Calculations on Bi2Cu2ScO4S2 [I4/mmm] with r2SCAN+rVV10 yield a CIELAB lightness of 56, a colour parameter a* of -2, a b* (CIELAB color) of 4 and a chroma C* of 4.

With r2SCAN, we obtain for La3Ag2Zn7 [R-3m] a CIELAB lightness of 83, a colour parameter a* of -3, a b* (CIELAB color) of 1 and a chroma C* of 3.

With r2SCAN, we obtain for CeNi3 [P63/mmc] a CIELAB lightness of 83, a colour parameter a* of 0.00, a b* (CIELAB color) of 3 and a chroma C* of 3.

With r2SCAN, we obtain for LiPd2Au5 [I4/mmm] a CIELAB lightness of 83, a colour parameter a* of 0.00, a b* (CIELAB color) of 7 and a chroma C* of 7.

With r2SCAN, we obtain for Hf3Pt3Zn2 [P63/mcm] a CIELAB lightness of 79, a colour parameter a* of 0.00, a b* (CIELAB color) of 4 and a chroma C* of 4.

With r2SCAN, we obtain for Y3Zr3IrTe2 [P-62m] a CIELAB lightness of 74, a colour parameter a* of 3, a b* (CIELAB color) of 9 and a chroma C* of 9.

Calculations on Cu3GeS4 [I-42m] with r2SCAN yield a CIELAB lightness of 55, a colour parameter a* of -7, a b* (CIELAB color) of 6 and a chroma C* of 9.

Calculations on SrPdAgGa2 [P4/nmm] with r2SCAN yield a CIELAB lightness of 88, a colour parameter a* of -2, a b* (CIELAB color) of 12 and a chroma C* of 12.

With r2SCAN, we obtain for Ca3Ge2Si2 [Immm] a CIELAB lightness of 61, a colour parameter a* of 2, a b* (CIELAB color) of -9 and a chroma C* of 10.

With r2SCAN, we obtain for Sc6N5 [C2/m] a CIELAB lightness of 53, a colour parameter a* of 3, a b* (CIELAB color) of -3 and a chroma C* of 5.

Calculations on ScV2Ru3 [P4/mmm] with r2SCAN yield a CIELAB lightness of 85, a colour parameter a* of -3, a b* (CIELAB color) of 1 and a chroma C* of 3.

Calculations on Fe4Co3 [I4/mmm] with r2SCAN yield a CIELAB lightness of 76, a colour parameter a* of 2, a b* (CIELAB color) of 0.00 and a chroma C* of 2.

With r2SCAN, we obtain for Pd3PtGe4 [Pm] a CIELAB lightness of 79, a colour parameter a* of -2, a b* (CIELAB color) of 2 and a chroma C* of 2.

With r2SCAN+rVV10, we obtain for BaSrNi3 [P3m1] a CIELAB lightness of 74, a colour parameter a* of 2, a b* (CIELAB color) of 0.00 and a chroma C* of 2.

Calculations on Hf5Fe6Al [Immm] with r2SCAN yield a CIELAB lightness of 77, a colour parameter a* of 0.00, a b* (CIELAB color) of -1 and a chroma C* of 1.

With r2SCAN+rVV10, we obtain for CaInBi [Cmcm] a CIELAB lightness of 76, a colour parameter a* of -3, a b* (CIELAB color) of -5 and a chroma C* of 6.